Calculated properties

Calculations on Si$_{5}$C$_{3}$ (11$\bar{2}$0) (P3m1, #156) (7.9-Å-thick slab) with DFT-LDA (remark: doubtful: it includes the strain energy of another functional's geometry) yield an E$_{surf}$ of 1.6 J m⁻².
Calculations on Mg$_{3}$Sc$_{4}$Ru (110) (P4/mmm, #123) (9.1-Å-thick slab) with PET-OMat-S (machine-learned potential) yield an E$_{surf}$ of 1.1 J m⁻².
With PET-MAD-S 1.6 (machine-learned potential), we obtain for the (11-20) surface of MgCd3STe3 (P3m1) (8.9 Å film) an E$_{surf}$ of 0.2 J m⁻².
Calculations on TaRh$_{2}$Al (100) (I4/mmm, #139) (8.1-Å-thick slab) with DFT (PBEsol) yield an E$_{surf}$ of 2.5 J m⁻².